Simulation summary

Q: What does AM05 give for B5P3AsSb (space group R3m) (remark: doubtful: it includes the strain energy of another functional's geometry)?
A: The ΔH_f is -0.1 eV per atom.

Task: estimate the GGA-PBEsol result for MgCu3B (space group P63/mmc).
Answer: ΔH_f 0.1 eV per atom

Task: estimate the r²SCAN result for AgTi3 (space group P63/mmc, #194).
Answer: ΔH_f 0.1 eV per atom

Q: What does r²SCAN give for Cu2Eu2GeSi (space group P-6m2, #187)?
A: The ΔH_f is -0.5 eV per atom.